Task: estimate the r²SCAN result for I-doped SnO₂ (P42/mnm, 3.12% of O sites substituted, 1.7×10²¹ cm⁻³) (periodic neutral dopants, r2SCAN lattice of the undoped material, dopant site symmetry m, SOC not included) (remark: the same calculation in HSE06 missed its lab check; the host is distorted throughout the cell; another form is close in energy, and other methods may prefer it).
Answer: conduction-electron optical mass m_opt 0.490 m_0 and unscreened plasma frequency 2.20 eV

Task: estimate the HSE06 on r²SCAN geometries result for InSb (F-43m) at a substitutional S doping level of 4.5×10²⁰ cm⁻³ (Sb-site dopant fraction x = 3.12%) (neutral dopant repeated periodically, cell clamped at the dopant-free r2SCAN+rVV10 lattice, SO coupling ignored) (remark: this method missed its lab check; the sampled k-points may miss some valleys).
Answer: conduction-electron optical mass m_opt 0.180 m_0 and unscreened plasma frequency 1.86 eV